Formula & Space group & Theory & Result \\
\hline
LiLaZn$_{2}$H$_{8}$ & P$\bar{3}$ & DFT-r2SCAN & electron mass m* in the basal (ab) plane 1.1 m_0; electron effective mass along the c axis 4.2 m_0 \\
Sr2CoSbO6 & C2/m & r²SCAN+U & m$_{e}$* at 2° from the (100) plane normal 5.0 m_0; effective mass of electrons along the crystallographic b axis 21 m_0; electron effective mass along a direction 2° from [001] 28 m_0 \\